Ag2FeF4 (P4122) was studied in PBE+U, where its formation enthalpy equals -1.77 eV/atom.
Within GGA-PBE, monoclinic Sc₃AlO₆ (#8) (with the lattice vectors of Ga₃AlO₆) is found to have an avg. NN distance rNN of 1.953 Å and a mean radius of the first coordination shell around the scandium site of 2.118 Å.
monoclinic Ag₂Sb₈O₂₁ (#12) was studied in r²SCAN, where its mass density equals 7.081 g cm⁻³, its avg. NN distance rNN equals 2.013 Å, its lattice parameter along the a axis equals 10.93 Å, its unit-cell parameter b equals 6.506 Å, its length of lattice vector c equals 10.22 Å and its β (conventional cell) equals 99.93 degrees.
Within GGA-PBE, orthorhombic Ta₃CN₂ (#38) (biaxial ε∥ = -1%, (001) plane) is found to have a distance from tantalum to the furthest atom in its first coordination sphere of 2.184 Å and a strain perpendicular to the (001) plane of 0.738 %.
Within PBE+U, Fe3ZnMn4O12 (R-3) is found to have a volume of 10.5 Å³/atom.
tetragonal ZnS (#136) was studied in PET-OMat-S (machine-learned potential), where its arithmetic mean of the Voigt and Reuss shear moduli equals 28.11 GPa, its Hill Young's modulus EH equals 73.58 GPa, its stiffness matrix element C11 equals 101.7 GPa, its stiffness matrix element C12 equals 36.88 GPa, its stiffness matrix element C13 equals 43.83 GPa and its stiffness matrix element C33 equals 131.0 GPa. Experiment gives ZnS (F-43m) a Young's modulus of 74.5 GPa (Cleartran). Experiment gives ZnS (β, F-43m) a shear modulus of 31.2 GPa.
Within SevenNet-0 (machine-learned potential), a two-dimensional structure of Cu₂Sb₂Se₅ (+1% in-plane biaxial strain) is found to have a strain energy of 1.112 meV atom⁻¹ and a mean normal membrane stress (tension positive) of 1.192 N/m.
A two-dimensional structure of ordered Ge₀.₅Sn₀.₅Cl₂ (with the lattice vectors of CdSnCl₄) was studied in HSE03, where its ionisation energy equals 7.33 eV.